r2SCAN+rVV10//rev-vdW-DF2 predicts that N2H4* → 2 NH2* on acac-precovered Ru(0001) (1.9 acac/nm²) (1.59 nm² cell, acac: acetylacetonate) (remark: the same calculation in rev-vdW-DF2 missed its lab check on clean surfaces' barriers; any barrier to entering the layer is left out) has an energy of the transition state relative to the gas-phase reactant of -1.75 eV.

optB88-vdW//rev-vdW-DF2 gives the reaction Mo(CH2CHCH2)Cp(CO)2* → Mo(CH2CHCH2)(CO)2* + (Cp)* on Mo(110) precovered with 1.7 CH2CHCH2 per nm² (slab area 1.75 × 10⁻¹⁴ cm² per cell) (remark: the same calculation in rev-vdW-DF2 missed its lab check on clean surfaces' barriers; a lower path may have been missed; only an estimate, as no saddle converged; DFT didn't follow the whole path) an energy of the transition state relative to the gas-phase reactant of -1.70 eV.

rev-vdW-DF2 gives the reaction CO* → C* + O* on Al-terminated θ-CuAl2(001) precovered with 10.9 O per nm² (slab area 1.46 × 10⁻¹⁴ cm² per cell) (remark: this method missed its lab check on clean surfaces' barriers; the layer has a lower arrangement that the search missed; the saddle has no imaginary mode on a rigid slab; the surface itself rearranges; the layer rearranges into a higher form than its reference, and a lower one may exist; may include a further rebuilding of the surface; any barrier to entering the layer is left out; the saddle is mainly another motion than the bond's breaking) an energy of the transition state relative to the gas-phase reactant of -0.62 eV.

rev-vdW-DF2 predicts that bond cleavage in MoOCl4* forming MoCl4* + O* on Si-terminated tetragonal MoSi2(112) after preadsorption of 12.1 O atoms nm⁻² (slab area 1.24 × 10⁻¹⁴ cm² per cell) (remark: this method missed its lab check on clean surfaces' barriers; the layer has a lower arrangement that the search missed; the barrier may be too high, as the path starts above the reactants' lowest state; the surface itself rearranges; may include a further rebuilding of the surface) has an energy of the transition state relative to the gas-phase reactant of 0.73 eV.

r2SCAN+rVV10//rev-vdW-DF2 gives the reaction [CH3][N]1[SiH]2[N]([CH3])[C]12[CH3]* → cyclo[C(CH3)N(CH3)SiHN(CH3)]* on Ir(111) (remark: the same calculation in rev-vdW-DF2 missed its lab check; it probably has a faster way to split; further bonds break past the saddle) an energy of the transition state relative to the gas-phase reactant of -4.27 eV.

rev-vdW-DF2 predicts that the reaction SiHCl3* → SiHCl2* + Cl* on Si-terminated C54-TiSi2(111) (remark: this method missed its lab check; a lower path, on which other bonds change too, may exist) has an energy of the transition state relative to the gas-phase reactant of 0.23 eV.

optB88-vdW//rev-vdW-DF2 gives the dissociation of Al(Me-amd)Cl2* to Al(Me-amd)Cl* and Cl* on Al/Sc-terminated Al3Sc(111) (Me-amd: N,N'-dimethylacetamidinate) (remark: the same calculation in rev-vdW-DF2 missed its lab check; an earlier saddle may be higher; the top lies below the separated reactants or products) an energy of the transition state relative to the gas-phase reactant of -1.63 eV.

r2SCAN+rVV10//rev-vdW-DF2 predicts that the surface reaction Rh(CH2CHCH2)3_ads → Rh(CH2CHCH2)2(CH2CHCH)_ads + H_ads on Rh(111) with 12.7 × 10¹⁴ cm⁻² of preadsorbed H (slab area 1.57 × 10⁻¹⁴ cm² per cell) (remark: the same calculation in rev-vdW-DF2 missed its lab check on clean surfaces' barriers; any barrier to entering the layer is left out; the slab's lower magnetic state isn't used) has an energy of the transition state relative to the gas-phase reactant of -0.83 eV.

r2SCAN+rVV10//rev-vdW-DF2 predicts that AlH2(N(CH3)2)* → AlH(N(CH3)2)* + H* on Al/Ir-terminated IrAl(110) (remark: the same calculation in rev-vdW-DF2 missed its lab check) has an energy of the transition state relative to the gas-phase reactant of -4.13 eV.

optB88-vdW//rev-vdW-DF2 gives the reaction Ti(CH3)2Cp2* → Ti(cyclo[CCHCHCHCH])(CH3)2(Cp)* + H* on Al-terminated Al3Ti(110) precovered with 2.7 CH3CH(CH2)CH3 per nm² (1.87 nm² cell) (remark: the same calculation in rev-vdW-DF2 missed its lab check on clean surfaces' barriers; the barrier may be too high, as the path starts above the reactants' lowest state) an energy of the transition state relative to the gas-phase reactant of 0.52 eV.

r2SCAN+rVV10//rev-vdW-DF2 gives SiCl3OC(CH3)(CHC(CH3)(O))(a) → acac(a) + SiCl3(a) on NiSi (111) with Ni/Si termination (acac: acetylacetonate) (remark: the same calculation in rev-vdW-DF2 missed its lab check; only an estimate, as no saddle converged) an energy of the transition state relative to the gas-phase reactant of -1.14 eV.

RPBE//rev-vdW-DF2 predicts that SiCl3I* -> SiCl3* + I* on IrSi(011) with Si termination, in the b < a < c setting has an energy of the transition state relative to the gas-phase reactant of 0.75 eV.

r2SCAN+rVV10//rev-vdW-DF2 gives the reaction Al(CH3)3* → Al(CH3)2* + CH3* on Al/Ni-terminated NiAl(110) precovered with 22.4 Ni per nm² (0.94 nm² cell) (remark: the same calculation in rev-vdW-DF2 missed its lab check on clean surfaces' barriers; the surface itself rearranges; may include the slab's own magnetism) an energy of the transition state relative to the gas-phase reactant of -2.47 eV and an energy of the transition state less that on the clean surface, both relative to the gas of -1.45 eV.

rev-vdW-DF2 predicts that the reaction SiCl2I2* → SiClI2* + Cl* on Si-terminated PtSi(011) (axes b < a < c) (remark: this method missed its lab check; further bonds break past the saddle) has an energy of the transition state relative to the gas-phase reactant of -0.30 eV.